pristine (111) facet of Au, ordered monolayer of C6H6O (R-OH → RO* + ½ H2, R = phenyl), surface density 4.58 molecules per nm², 2 in each cell by optB88-vdW on rev-vdW-DF2 geometries (remark: not checked against measurements; without the herringbone reconstruction) => reaction energy per molecule (from the uncoated surface and the gas, negative if favourable) 0.28 eV
bare rutile SnO2(110), ordered monolayer of the carboxylic acid C3H6O2 (R-COOH → RCOO* + H*, R = ethyl, H* on a surface anion), surface density 4.66 molecules per nm², 2 in each cell by BEEF-vdW on rev-vdW-DF2 geometries (remark: not checked against measurements; sensitive to the slab's thickness; not every molecule is bonded to the surface; protons moved, so the layer isn't quite the equation's product) => reaction energy per molecule (from the uncoated surface and the gas, negative if favourable) -1.64 eV
pristine (111) facet of Pt, ordered monolayer of the phosphonic acid C12H27O3P (R-PO(OH)2 → RPO3* + H2, R = dodecyl), surface density 5 molecules per nm², 1 in each cell by r2SCAN+rVV10 on rev-vdW-DF2 geometries (remark: not checked against measurements) => reaction energy per molecule (from the uncoated surface and the gas, negative if favourable) -0.96 eV, work function of the uncoated surface 5.84 eV
TiO2 (anatase, (101) surface, no adsorbates), ordered monolayer of the thiol C6HF5S (R-SH → RS* + H*, R = pentafluorophenyl, H* on a surface anion), surface density 2.07 molecules per nm², 2 in each cell by rev-vdW-DF2 (remark: not checked against measurements) => reaction energy per molecule (from the uncoated surface and the gas, negative if favourable) -1.00 eV, reaction energy per area (from the uncoated surface and the gas, negative if favourable) -2.1 eV/nm²
clean NiAl(110) surface, ordered monolayer of the phosphonic acid C10H6F17O3P (R-PO(OH)2 → RPO3* + H2, R = 1H,1H,2H,2H-perfluorodecyl), surface density 2.89 molecules per nm², 1 in each cell by BEEF-vdW on rev-vdW-DF2 geometries (remark: not checked against measurements) => reaction energy per molecule (from the uncoated surface and the gas, negative if favourable) -2.73 eV, work function of the uncoated surface 4.91 eV
bare tetragonal SrTiO3(001), SrO-ended, ordered monolayer of the amine C10H6F17N (R-NH2 → RNH2*, R = 1H,1H,2H,2H-perfluorodecyl), surface density 3.3 molecules per nm², 1 in each cell by BEEF-vdW on rev-vdW-DF2 geometries (remark: not checked against measurements) => reaction energy per molecule (from the uncoated surface and the gas, negative if favourable) -1.30 eV
pristine (111) facet of Ni, ordered monolayer of the alkyne C12H5F17 (R-C≡CH → RCC* + ½ H2, R = 1H,1H,2H,2H-perfluorodecyl), surface density 3.21 molecules per nm², 1 in each cell by BEEF-vdW on rev-vdW-DF2 geometries (remark: not checked against measurements) => reaction energy per molecule (from the uncoated surface and the gas, negative if favourable) -1.99 eV, work function of the uncoated surface 5.28 eV
bare monoclinic ZrO2(-111) substrate, ordered monolayer of the carboxylic acid C7HF5O2 (R-COOH → RCOO* + H*, R = pentafluorophenyl, H* on a surface anion), surface density 2.25 molecules per nm², 1 in each cell by BEEF-vdW on rev-vdW-DF2 geometries (remark: not checked against measurements) => reaction energy per molecule (from the uncoated surface and the gas, negative if favourable) -2.28 eV
clean GaN(10-10) surface, ordered monolayer of the phosphonic acid C11H25O4P (R-PO(OH)2 → RPO3H* + H*, R = 11-hydroxyundecyl, H* on a surface anion), surface density 4.06 molecules per nm², 2 in each cell by rev-vdW-DF2 (remark: not checked against measurements; protons moved, so the layer isn't quite the equation's product) => reaction energy per molecule (from the uncoated surface and the gas, negative if favourable) -5.19 eV, reaction energy per area (from the uncoated surface and the gas, negative if favourable) -21.0 eV/nm²
bare hex-La2O3(0001), ordered monolayer of the phosphonic acid C6H7O3P (R-PO(OH)2 → RPO3H* + H*, R = phenyl, H* on a surface anion), surface density 3.74 molecules per nm², 2 in each cell by BEEF-vdW on rev-vdW-DF2 geometries (remark: not checked against measurements; protons moved, so the layer isn't quite the equation's product; includes a rearrangement of the surface) => reaction energy per molecule (from the uncoated surface and the gas, negative if favourable) -3.17 eV